When a neutral selenium vacancy (Vac_{Se}) (6-fold site) in rhombohedral Ag3Mn3Se8V in R-3m (30-site supercell) is calculated with r2SCAN, the mean outward relaxation of the nearest neighbours around the defect is -0.027 Å and the maximum change in position of a host atom is 0.272 Å.
We ran r²SCANh on a vanadium substitutional on zinc (site 3 of 3) in tetragonal P2Zn3 (1 of 24 replaced) and found that its calculated largest gap near EF is 0.827 eV, its calculated energy gap between occupied and unoccupied states is 0.827 eV, its net magnetic moment of the simulation cell (spin only) is 3 μB and its largest single-site spin moment (m_max) is 2.329 μB. When undoped P2Zn3 (tetragonal, P42/nmc) is measured, the band gap is 1.5 eV (direct).
We ran r²SCAN+D3(BJ) on monoclinic GaIn3S2Se2 in Cm and found that its directional harmonic mean hole mass ⟨1/mh*⟩⁻¹ is 0.428 m0.
We ran PET-OMAD-S (machine-learned potential) on a neutral S vacancy (site 3 of 3) in Pb7S5Se2 in R-3m (42-atom cell, from the pure elements) and found that its energy of formation is 2.11 eV.
When monoclinic AsBi3S3 (010) in P21/m (8.2 Å slab) is calculated with HSE06, the surface energy σ is 0.23 J m⁻².
We ran v2-sregTM on a neutral nickel vacancy (VNi) (next to 6 Sn and 3 Y) in trigonal NiSnY in P31m (27-site supercell) and found that its density of states N(E) averaged over approximately EF ± 0.4 eV is 0.527 states/eV per atom.
We ran HSE06 on tetragonal Pt2Rh5 (001) in I4/mmm (13.4 Å slab) and found that its calculated electronic band gap is 0.00 eV.
We ran PBEsol+DMFT on monoclinic O5TiZr4 in C2/m and found that its largest local d moment surviving at long times in the paramagnet is 0.133 μB, its largest instantaneous d-shell moment m_inst is 1.431 μB and its quasiparticle mass enhancement factor m*/mb is 1.066.